Simulation summary

Q: What does r2SCAN give for Eu$_{2}$RbF$_{8}$ (space group #12)?
A: The PDOS(E$_{F}$) of europium 5d orbitals per eV per atom of Eu is 0.011, the PDOS(E$_{F}$) of europium 4f orbitals per eV per atom of Eu is 3.38 and the PDOS(E$_{F}$) of fluorine 2p orbitals per eV per atom of F is 0.29.

Task: estimate the r2SCAN result for Ga$_{3}$AgZr$_{3}$ (space group #12).
Answer: formation energy -0.54 eV per atom